{"compound": "GaP0.125As0.875/Al0.5Ga0.5As0.4375P0.5625 heterojunction, (110) orientation, at the in-plane lattice constant of GaAs", "method": "HSE06 + SOC", "electron barrier from the first layer into the second [eV]": 0.149, "hole barrier from the first layer into the second [eV]": 0.438, "calculated first layer's gap [eV]": 1.39, "calculated second layer's gap [eV]": 1.97}